At the DFT-PBEsol level, diffusion of In along the (10-12)[1-210] symmetric tilt GB in hcp Ru (remark: the same calculation in r2SCAN missed its lab check) shows an Em(In_Ru–V_Ru) along [1-210] of 2.81 eV and an Em(In_Ru–V_Ru) along [10-1-1] of 3.46 eV.